Calculated properties

Cd1 S3 Sn2 (Imm2), neutral Cd self-interstitial, 30-atom supercell, elemental reference states by MS-PBEl (remark: doubtful: it includes the strain energy of another functional's geometry) -> formation energy E_f 1.3 eV
W2Ga2Al7 (C2/m), (010) surface, 4.1 Å film by rMS-RPBEl (remark: doubtful: it includes the strain energy of another functional's geometry) -> surface energy σ 1.5 J/m^2
Al2 Li2 S1 Se3 (C2) by HSE06 -> calculated Eg 4.1 eV
Co1 Ge1 Mo1 (Pnma) by PBEsol -> near-Fermi-level density of states (DOS, window half-width ≈ 0.4 eV) 0.920 states/eV per atom, GH 89.01 GPa, E_Hill 238.0 GPa, νH 0.337, polycrystalline P-wave velocity 6.121 km/s, shear sound speed (polycrystalline) 3.034 km/s